{"compound": "PdNiCuSn", "space_group": "Pmmm", "system": "sheared by +2.4% between the [001] and [010] axes", "method": "MACE-MPA-0 (machine-learned potential)", "remark": "without LO-TO splitting", "maximum zone-center phonon frequency (no LO-TO splitting) [cm^-1]": 205}